First-principles data

Task: estimate the rev-vdW-DF2 result for the loss of one H atom from adsorbed N2H4 to the Mo(110) surface, leaving NH2NH* and H*, at a CO precoverage of 7.1 per nm² (1.12 nm² cell) (remark: not checked against measurements).
Answer: reaction energy (each species adsorbed separately) -0.75 eV

Q: What does optB88-vdW//rev-vdW-DF2 give for the SiHCl3* → SiHCl2* + Cl* step on IrSi(011) with Si termination, axes b < a < c, and 19.1 Ir per nm² preadsorbed (1.57 nm² cell) (remark: not checked against measurements; the surface itself rearranges; it may split as it lands; an adsorbed state may be short-lived)?
A: The reaction energy (each species adsorbed separately) is -1.62 eV.

Task: estimate the rev-vdW-DF2//r2SCAN+rVV10 result for the reaction O-H* + O-ZrCl3* → (O)2ZrCl2* + HCl (later ligand exchange; following O-H* + ZrCl4 → O-ZrCl3* + HCl; the grafted Zr is bonded to one O and two OH of the surface) on hydroxyl-terminated α-Al2O3(0001), 15.3 bridging OH per nm² (1.37 nm² cell) (remark: not checked against measurements).
Answer: reaction energy (to the separated products, at the best site found) 1.45 eV

Q: What does PBE0-D3(BJ) on r2SCAN+rVV10 geometries give for the reaction Y-O + H2 → Y-H + H-O of one molecule with one Y-O bond in Y2O3 glass (at one 2.29 Å bond picked as typical, with the attacked Y bonded to 6 O, and the leaving O to 4 Y at angles of 99°, 114° and 120° to the bond) (remark: the same calculation in r2SCAN+rVV10 missed its lab check on reaction energies; a learned potential made the glass; other bonds change too; the search is unsure in glasses with a metal; the molecule splits at another bond first; the attacked bond doesn't fully break)?
A: The reaction energy (from the free gas and the empty glass, negative if favourable) is 0.93 eV.

Task: estimate the optB88-vdW//rev-vdW-DF2 result for SiH3Cl* → SiH2Cl* + H* on the Sc/Si-terminated ScSi(010) surface (lattice constants c < a < b) (remark: not checked against measurements).
Answer: reaction energy (each species adsorbed separately) -0.71 eV

Q: What does RPBE//rev-vdW-DF2 give for the dissociation of Ta(NH)I3* into TaNI3* and H* on N-terminated ε-TaN(10-11) (remark: this method puts whole depositions too far uphill; a pose with a barely broken bond is lower)?
A: The reaction energy (each species adsorbed separately) is -1.75 eV.

Task: estimate the RPBE//rev-vdW-DF2 result for the dissociation of adsorbed HF into adsorbed F and H on Al/Ru-terminated RuAl(110) (remark: not checked against measurements).
Answer: reaction energy (each species adsorbed separately) -0.98 eV

Q: What does r2SCAN on r2SCAN+rVV10 geometries give for the reaction Si-C + CH3OH → Si-OCH3 + H-C of one molecule with one Si-C bond in hydrogenated amorphous silicon carbide (SiC:H) with 42% H (modelled as Si40C44H60) (at one 1.88 Å bond picked as typical, with the attacked Si bonded to 3 C and 1 Si, and the leaving C to 2 H and 2 Si at angles of 101°, 113° and 116° to the bond) (remark: the same calculation in r2SCAN+rVV10 missed its lab check on reaction energies; the glass is a bond-switching model)?
A: The reaction energy (from the free gas and the empty glass, negative if favourable) is 0.73 eV.

Q: What does r2SCAN+rVV10 give for the reaction GaCH3(g) + NH2* → NH(GaH(CH3))* (insertion in a surface bond) at a surface In atom on otherwise H-covered InN(0001) (H on three top atoms in four, a neighbouring In bears H, 1.30 nm² cell) (remark: not checked against measurements; the surface rearranged as it relaxed)?
A: The reaction energy (from the separated reactants to the product) is -1.82 eV.

Q: What does r2SCAN on r2SCAN+rVV10 geometries give for the reaction Ta-O + CH3OH → Ta-OCH3 + H-O of one molecule with one Ta-O bond in Ta2O5 glass (lowest found in a search over such bonds) (remark: the same calculation in r2SCAN+rVV10 missed its lab check on reaction energies; a learned potential made the glass; the search is unsure in glasses with a metal; the attacked bond doesn't fully break)?
A: The reaction energy (from the free gas and the empty glass, negative if favourable) is -0.26 eV.

Task: estimate the rev-vdW-DF2 result for the reaction TiF4* + SiI3* → TiF3* + SiFI3* on Si/Ti-terminated C54-TiSi2(131) (axes a < b < c) (remark: this method puts whole depositions too far uphill; an adsorbate has partly split; close to its periodic image, so may depend on the cell's size).
Answer: reaction energy (each species adsorbed separately) 0.20 eV

Q: What does optB88-vdW//rev-vdW-DF2 give for decomposition of Al(Me-amd)(CH3)2* to Al(CH3)2* + Me-amd* on the Al-terminated (100) face of NiAl (Me-amd: N,N'-dimethylacetamidinate) (remark: this method puts whole depositions too far uphill)?
A: The reaction energy (each species adsorbed separately) is 0.10 eV.

Task: estimate the r2SCAN+rVV10//rev-vdW-DF2 result for the surface reaction cyclo[CH2CH2CH2CH2CH2CH](ads) → cyclo[CH2CH2CH2CH2CHCH](ads) + H(ads) on Ti5Si3(0001) with mixed Si/Ti termination (remark: not checked against measurements; run without spin, with rev-vdW-DF2's change with spin added; the program warned about an electronic state).
Answer: reaction energy (each species adsorbed separately) -0.69 eV

Q: What does r2SCAN+rVV10 give for the reaction Al-N + H2S → Al-SH + H-N of one molecule with one Al-N bond in AlN glass (mean over 3 typical bonds) (remark: this method missed its lab check on reaction energies; a learned potential made the glass; the search is unsure in glasses with a metal; many such bonds gave no path; at some sites the attacked bond doesn't fully break)?
A: The reaction energy (from the free gas and the empty glass, negative if favourable) is 3.87 eV.

Q: What does RPBE//rev-vdW-DF2 give for the elementary step cyclo[CH2CH2CH2CH2CH]_ads → cyclo[CH2CH2CH2CHCH]_ads + H_ads at the Al-terminated Ni2Al3(10-11) surface (remark: not checked against measurements)?
A: The reaction energy (each species adsorbed separately) is -0.16 eV.

Task: estimate the rev-vdW-DF2 result for CCC* dissociation into C2* and C* on Ni(111) (remark: not checked against measurements).
Answer: reaction energy (each species adsorbed separately) 0.28 eV